With BEEF-vdW on rev-vdW-DF2 geometries, we obtain for an ordered monolayer of the amine C8H19N (R-NH2 → RNH2*, R = octyl) on uncoated MgO(100) substrate (2-molecule cell, 3.25 molecules/nm²) (remark: this kind of calculation missed its lab check; such changes were mostly too negative) a work function shift ΔΦ on coating (vacuum-level step, excluding band bending) of -1.32 eV.
With rev-vdW-DF2, we obtain for an ordered monolayer of the sulfonic acid C10H5F17O3S (R-SO3H → RSO3* + H*, R = 1H,1H,2H,2H-perfluorodecyl, H* on a surface anion) on bare rutile SnO2(110) (3.11 molecules per nm², 2 per cell) (remark: this kind of calculation missed its lab check; sensitive to the slab's thickness; such changes were mostly too negative) a work function shift ΔΦ on coating (vacuum-level step, excluding band bending) of 0.08 eV.
Calculations on an ordered monolayer of the phosphonic acid C4H11O3P (R-PO(OH)2 → RPO3H* + H*, R = butyl, H* on a surface anion) on uncoated AlN(10-10) substrate (2-molecule cell, 2.59 molecules/nm²) with rev-vdW-DF2 (remark: this kind of calculation missed its lab check; such changes were mostly too negative; protons moved, so the layer isn't quite the equation's product) yield a work function shift ΔΦ on coating (vacuum-level step, excluding band bending) of 0.93 eV.
With rev-vdW-DF2, we obtain for an ordered monolayer of the sulfonic acid C10H5F17O3S (R-SO3H → RSO3* + ½ H2, R = 1H,1H,2H,2H-perfluorodecyl) on (111) face of bare platinum (1-molecule cell, 2.5 molecules/nm²) (remark: this kind of calculation missed its lab check; such changes were mostly too negative) a work-function modification Δϕ due to the coating of -0.42 eV.
With BEEF-vdW on rev-vdW-DF2 geometries, we obtain for an ordered monolayer of C6H6O (R-OH → RO* + H*, R = phenyl, H* on a surface anion) on bare rutile TiO2(110) (2-molecule cell, 5.23 molecules/nm²) (remark: this kind of calculation missed its lab check; sensitive to the slab's thickness; such changes were mostly too negative; not every molecule is bonded to the surface; protons moved, so the layer isn't quite the equation's product) a work function shift ΔΦ on coating (vacuum-level step, excluding band bending) of -1.29 eV.
Calculations on an ordered monolayer of the thiol C6H5F9S (R-SH → RS* + H*, R = 1H,1H,2H,2H-perfluorohexyl, H* on a surface anion) on clean (-111) surface of monoclinic ZrO2 (1-molecule cell, 2.25 molecules/nm²) with optB88-vdW on rev-vdW-DF2 geometries (remark: this kind of calculation missed its lab check; such changes were mostly too negative) yield a work function shift ΔΦ on coating (vacuum-level step, excluding band bending) of -0.40 eV.
Calculations on an ordered monolayer of the carboxylic acid C5H10O2 (R-COOH → RCOO* + H*, R = butyl, H* on a surface anion) on bare β-Ga2O3(010) (4.37 molecules per nm², 3 per cell) with BEEF-vdW on rev-vdW-DF2 geometries (remark: this kind of calculation missed its lab check; such changes were mostly too negative) yield a work function shift ΔΦ on coating (vacuum-level step, excluding band bending) of -1.59 eV.
With r2SCAN+rVV10 on rev-vdW-DF2 geometries, we obtain for an ordered monolayer of the carboxylic acid C12H24O2 (R-COOH → RCOO* + ½ H2, R = undecyl) on bare Ag(111) (5.56 molecules per nm², 2 per cell) (remark: this kind of calculation missed its lab check; such changes were mostly too negative) a work-function modification Δϕ due to the coating of -0.16 eV.
With r2SCAN+rVV10 on rev-vdW-DF2 geometries, we obtain for an ordered monolayer of the phosphonic acid C12H24F3O3P (R-PO(OH)2 → RPO3H* + H*, R = 12,12,12-trifluorododecyl, H* on a surface anion) on bare wurtzite ZnO(10-10) (3.98 molecules per nm², 2 per cell) (remark: this kind of calculation missed its lab check; such changes were mostly too negative; protons moved, so the layer isn't quite the equation's product) a work function shift ΔΦ on coating (vacuum-level step, excluding band bending) of 0.84 eV.
With r2SCAN+rVV10 on rev-vdW-DF2 geometries, we obtain for an ordered monolayer of the phosphonic acid C8H19O3P (R-PO(OH)2 → RPO3* + H2, R = octyl) on bare Al(111) (3.63 molecules per nm², 1 per cell) (remark: this kind of calculation missed its lab check; such changes were mostly too negative; a thicker slab binds a little more weakly) a work-function modification Δϕ due to the coating of -1.24 eV.
Calculations on an ordered monolayer of the thiol C12H26S (R-SH → RS* + ½ H2, R = dodecyl) on theta-TaN(0001) terminated by Ta (2-molecule cell, 3.84 molecules/nm²) with r2SCAN+rVV10 on rev-vdW-DF2 geometries (remark: this kind of calculation missed its lab check; such changes were mostly too negative) yield a work-function modification Δϕ due to the coating of -2.00 eV.
With rev-vdW-DF2, we obtain for an ordered monolayer of the thiol C10H5F17S (R-SH → RS* + H*, R = 1H,1H,2H,2H-perfluorodecyl, H* on a surface anion) on bare tetragonal SrTiO3(001), SrO-ended (1-molecule cell, 3.3 molecules/nm²) (remark: this kind of calculation missed its lab check; such changes were mostly too negative) a work function shift ΔΦ on coating (vacuum-level step, excluding band bending) of 4.19 eV.
With rev-vdW-DF2, we obtain for an ordered monolayer of the carboxylic acid C11H5F17O2 (R-COOH → RCOO* + ½ H2, R = 1H,1H,2H,2H-perfluorodecyl) on (111) face of bare gold (1-molecule cell, 2.29 molecules/nm²) (remark: this kind of calculation missed its lab check; such changes were mostly too negative; without the herringbone reconstruction) a work-function modification Δϕ due to the coating of 0.68 eV.